crystal  space group  system  method  average volume per atom [Å³ per atom]
InAl4Sb5  I-4  -  SevenNet-l3i5 (machine-learned potential)  31
Cl5 O1 Rb2 W1  I4mm, no. 107  +1.5% uniaxial strain along [001]  HSE06  29
Bi1 Cu1 S4 Zr1  Imma, no. 74  -  PBEsol  22
PbSi2Ge2  Cm  -  r2SCAN  25